DFT results

Q: What does PBEsol give for AlN (wurtzite), Hf content 6.25% of cation sites, compensating cation vacancies 2.08% of cation sites ((0001) film, +2% biaxial strain, one Al44Hf3N48 SQS) (remark: not checked against measurements)?
A: The piezoelectrically stiffened longitudinal sound velocity along the c axis is 8.81 km/s.

Q: What does binary-encounter-Bethe (BEB) theory on Hartree-Fock orbitals with an ωB97M-V threshold give for gaseous ScMe3 (name: trimethylscandium) (remark: not checked against measurements; Hartree-Fock's electronic state may differ from DFT's)?
A: The total EI cross section (70 eV) is 13.9 Å², the total EI cross section (100 eV) is 13.3 Å², the total EI cross section (200 eV) is 10.3 Å², the total EI cross section (500 eV) is 5.96 Å² and the total EI cross section (1000 eV) is 3.59 Å².

Q: What does PBE0-D3(BJ) on r2SCAN+rVV10 geometries give for one HF molecule in low-density amorphous SiO2 (in the ring of 9 Si and 9 O forming one cell's limiting constriction, whose centre lies 2.56 Å from the nearest atom of the undistorted network, shortest contact 2.08 Å for H···O) (remark: not checked against measurements; the glass is a bond-switching model; a lower path may be missing)?
A: The activation energy for permeation, from the gas phase to the top of the easiest path through the glass is -0.11 eV and the Ea for diffusion (highest transition state on the easiest route through the glass vs. the most stable site) is 0.27 eV.

Task: estimate the LDA result for an α-In2Se3 bilayer with outward-facing fourfold-coordinated sides along the AbBcA BaCcB → AbBcA CbAaC sliding path (anion sites in capitals, lowest plane first, at a biaxial strain of +2%) (remark: the same calculation in r2SCAN+rVV10 missed its lab check).
Answer: domain wall (DW) width (shear type, Frenkel-Kontorova estimate) 2.91 nm

Q: What does a collision-limit estimate on PBE0-D3(BJ) give for the gas-phase reaction HfCl3(OPh) → HfCl3 + OPh (remark: not checked against measurements)?
A: The log₁₀ of the upper-bound high-pressure-limit rate coefficient in s⁻¹ at 200 °C is -28.7, the log₁₀ of the upper-bound high-pressure-limit rate coefficient in s⁻¹ at 300 °C is -20.5 and the log₁₀ of the upper-bound high-pressure-limit rate coefficient in s⁻¹ at 400 °C is -14.7.

Task: estimate the harmonic transition-state theory on rev-vdW-DF2 result for the surface reaction CCHCHCHC(ads) + O(ads) → CCHCCHC(ads) + OH(ads) on Ni(111) (remark: this method missed its lab check on barriers; a much lower path may exist).
Answer: log10 of the forward rate constant in s⁻¹ at 200 °C, per site at unit coverages -6.5, log10 of the forward rate constant in s⁻¹ at 300 °C, per site at unit coverages -3.1, log10 of the forward rate constant in s⁻¹ at 400 °C, per site at unit coverages -0.7 and log10(k_rev/s⁻¹) at 300 °C, per site at unit coverages 4.3

Q: What does ωB97X-D3(BJ) give for gaseous GeMe2(CF3) (name: dimethyl(trifluoromethyl)germanium)?
A: The energy of zero-point vibrations is 2.370 eV.

Q: What does HSE06 give for interstitial Ni in HfO2 (P42/nmc) (with the pure elements as reservoirs) (remark: a lower state may be missing; a hybrid suits this metal reservoir poorly; not checked against measurements)?
A: The formation energy (charge -2, Fermi level at VBM) is 14.72 eV.

Task: estimate the r2SCAN result for Mg-Ti co-doped wurtzite AlN with 16.7% Mg and 16.7% Ti on the cation sites ((0001) layer biaxially strained by -1%, one quasi-random Al32Mg8Ti8N48 structure, one polar domain) (remark: the same calculation in r2SCAN+rVV10 missed its lab check).
Answer: piezoelectric modulus d33,f of a laterally clamped film along the surface normal 5.29 pm/V

Task: estimate the RPBE//rev-vdW-DF2 result for the reaction Ru(Cp)* + H* → Ru* + CpH* on Ru(0001) (remark: this method puts whole depositions too far uphill).
Answer: ΔE_rxn (species adsorbed separately) 1.18 eV

Q: What does r2SCAN give for a W atom (bonded to 1 O at 2.05 Å and 10 W at 2.64 to 3.14 Å; in the electrode's outer plane) in a stack of W(110)/m-HfO2(010)/W(110) MIM structure with 5.6 added oxygen atoms per nm² (remark: one small model of the interface)?
A: The ground-state atoms-in-molecules (AIM) charge on W is 0.30 e.

Task: estimate the scalar-relativistic r2SCAN result for a free pair of neutral krypton and mercury atoms (energetically lowest electronic state obtained).
Answer: ε_HOMO(R = 1.4 Å) -3.60 eV, ε_HOMO(R = 1.5 Å) -3.68 eV, ε_HOMO(R = 1.6 Å) -3.80 eV, ε_HOMO(R = 1.8 Å) -4.16 eV, ε_HOMO(R = 2 Å) -4.64 eV and ε_HOMO(R = 2.2 Å) -5.16 eV

Q: What does r2SCAN+rVV10 give for oxygen-deficient Al-doped rutile TiO2 (2 Ti-site Al and 1 O vacancy in 16 f.u.) (film orientation: (101), biaxial strain: -2%, space group: P1, configuration: lowest in energy found) (remark: not checked against measurements; the rutile cell can't hold a distortion that may lower it; for one orientation of the dopants)?
A: The O character of the VBM is 0.98, the Ti character of the CBM is 0.95 and the O character of the CBM is 0.05.

Q: What does LAK on r2SCAN geometries give for an H atom (neighbours Zn at 1.85 Å (which has 4 O); nearest O at 2.18 and 2.38 Å) with the most spin in its sphere at interstitial H (charge 0; as H on metal; nearest metals Zn at 1.9 Å, Zn at 2.8 Å, Zn at 3.0 Å, In at 3.0 Å and In at 3.1 Å) in amorphous In-Zn oxide (In:Zn = 5:1) (remark: a learned potential made the glass; this form is never the stable one in HSE06)?
A: The isotropic ¹H HFCC is 1115 MHz, the principal hyperfine parameter Aii of ¹H (smallest in magnitude) is 1111 MHz, the ¹H hyperfine coupling tensor principal component (intermediate in magnitude) is 1116 MHz and the ¹H hyperfine coupling tensor principal component (largest in magnitude) is 1117 MHz.

Q: What does HSE06 on r2SCAN geometries give for an In atom (bonded to 6 O; 3.01 Å from the defect) at interstitial H (charge +1; as a hydroxyl; nearest metals Zn at 2.3 Å, In at 2.4 Å, In at 2.5 Å, Zn at 2.6 Å and In at 3.0 Å) in amorphous indium gallium zinc oxide with an atomic ratio of In:Ga:Zn = 5:1:6 (remark: such values missed their lab check, which had only other elements; a learned potential made the glass; the sign means little, as η is near 1)?
A: The ¹¹⁵In NQCC (C_Q) is 212 MHz.

Q: What does LAK + Boltzmann transport with a constant mean free path give for C14 SrMg2 (P63/mmc) (r2SCAN structure) (remark: the same calculation in r2SCAN missed its lab check)?
A: The normal Hall coefficient at 295 K (low field along a, negative for n-type conduction) is 10.8 ×10⁻¹⁰ m³/C, the ordinary Hall coefficient R0 in the low-field limit (T = 295 K, H ∥ c, negative for electrons) is 2.40 ×10⁻¹⁰ m³/C and the orientationally averaged weak-field ordinary Hall coefficient at 295 K is 7.98 ×10⁻¹⁰ m³/C.